r²SCAN+rVV10 run on clean (-111)-oriented slab of monoclinic HfO2, etch step CH3F(g) → CH3 (on 1 O) + F (on 1 Hf) (CH3F breaking its C-F bond), 1.31 nm² slab cell finished: QTAIM charge of the reacting Hf atom in the transition state = 2.76 e, QTAIM charge of the reacting O atom in the transition state = -1.21 e, QTAIM charge of the reacting C atom in the transition state = 0.17 e, QTAIM charge of the reacting F atom in the transition state = -0.68 e
r²SCAN+rVV10 run on α-cristobalite SiO2(101) surface with 4.9 single silanols/nm², etch step (*O)2HfF2 + HF(g) → (*O)HfF3 + *OH (HF breaking the Hf-O back bond; once the site has reacted with 1 HF; Hf in place of the reacting Si atom; the site also has a dative bond to *OH), A_cell = 1.63 nm² (remark: the saddle covers only part of the step; charges from the smooth valence density) finished: partial charge (Bader) on the reacting hafnium at the transition state = 2.74 e, partial charge (Bader) on the reacting oxygen at the transition state = -1.47 e, partial charge (Bader) on the reacting fluorine at the transition state = -0.75 e, partial charge (Bader) on the reacting hydrogen at the transition state = 0.70 e
r²SCAN+rVV10 run on clean W(110), reaction Hf(OiPr)4 → Hf(OiPr)3* + OiPr* (Hf(OiPr)4 = tetraisopropoxohafnium) at a full inhibitor layer of butanethiol (bound by BuSH → C4H9* + S* + ½ H2; 2.7 per nm²), in-plane cell area 1.48 nm² (remark: an unconfirmed saddle; the inhibitors move aside, over an unknown barrier) finished: Bader net atomic charge of the reacting Hf at the saddle point = 2.55 e, Bader net atomic charge of the reacting O at the saddle point = -1.16 e
r²SCAN+rVV10 run on amorphous Si3N4 with 4.3 NH2 and 4.3 NH per 100 Å² of surface, reaction N-H* + Hf(NMe2)4 → N-Hf(NMe2)3* + HNMe2 (Hf(NMe2)4 = tetrakis(dimethylamido)hafnium) at a full inhibitor layer of butanoic acid (bound by nPrCOOH + NH2* → C4H7O2* + NH3; 4.3 per nm²), less one molecule per cell,, in-plane cell area 1.16 nm² (remark: an unconfirmed saddle; one patch of a glass that a learned potential made; the slab has a lower form) finished: Bader net atomic charge of the reacting Hf at the saddle point = 2.43 e
r²SCAN+rVV10 run on clean Cu(111), reaction Hf(NMe2)4 → Hf(NMe2)3* + NMe2* (Hf(NMe2)4 = tetrakis(dimethylamido)hafnium) at a full inhibitor layer of acetic acid (bound by AcOH → C2H3O2* + ½ H2; 6.7 per nm²), less one molecule per cell,, in-plane cell area 1.48 nm² (remark: the inhibitors move aside, over an unknown barrier) finished: Bader net atomic charge of the reacting Hf at the saddle point = 2.54 e, Bader net atomic charge of the reacting N at the saddle point = -1.18 e